1. Ta2W2Se7Te (Pm, no. 6): rVV10 density of states within about 0.4 eV of the Fermi level 0.510 states/eV per atom, shear modulus (Hill average) 27.16 GPa, Young's modulus (Hill average) 68.34 GPa, Poisson's ratio (Hill average) 0.258
2. Co2Ni3Cu (P-3m1, no. 164), neutral Cu vacancy (V_Cu), 36-atom cell: r²SCAN+rVV10 density of states within about 0.4 eV of the Fermi level 0.957 states/eV per atom, spin polarisation near the Fermi level -70.32 %, net spin moment of the cell 34.29 μB, largest spin moment on one atom 2.018 μB
3. Mg2Fe3P (R-3m, no. 166): PBEsol (remark: not the ground state) density of states within about 0.4 eV of the Fermi level 0.775 states/eV per atom, spin polarisation near the Fermi level -34.58 %, largest spin moment on one atom 1.634 μB
4. γ-TiCu (P4/nmm, no. 129), Cu-site Fe (Fe_Cu), 1 in 16: r2SCAN density of states within about 0.4 eV of the Fermi level 0.626 states/eV per atom, spin polarisation near the Fermi level -6.38 %, net spin moment of the cell 1.445 μB, largest spin moment on one atom 2.158 μB
5. Y5Ag2In (I4/mcm, no. 140): PBEsol density of states within about 0.4 eV of the Fermi level 1.231 states/eV per atom
6. CaMg3 (P63/mmc), Sr substituting for Ca, 1 in 12: SOGGA density of states within about 0.4 eV of the Fermi level 0.610 states/eV per atom
7. V2Mn3CoSi2 (R3m, no. 160), Co-site Ga (Ga_Co), 1 in 4: r²SCAN+rVV10 density of states within about 0.4 eV of the Fermi level 0.383 states/eV per atom
8. BaCuAs (P63/mmc, no. 194): r²SCAN+SOC density of states within about 0.4 eV of the Fermi level 0.121 states/eV per atom